First-principles data

We ran v2-sregTM on Pt2NbSe3Te3 (No. 156) and found that its density of states within about 0.2 eV of the Fermi level is 0.469 states/eV per atom.
When Ba5Hf4O13 (I4/mmm) (+2% uniaxial strain along [001]) is calculated with CHGNet 0.3.0 (machine-learned potential), the volume is 15.8 Å³ per atom.
We ran optPBE-vdW on CrW2TiN4 (No. 156) and found that its density of states within about 0.4 eV of the Fermi level is 0.545 states/eV per atom.
We ran PBEsol on TlSiP (No. 160) and found that its shear modulus (Hill average) is 33.87 GPa, its Young's modulus (Hill average) is 86.29 GPa, its elastic constant C11 is 107.4 GPa, its elastic constant C12 is 41.93 GPa, its elastic constant C13 is 34.00 GPa and its elastic constant C33 is 139.9 GPa.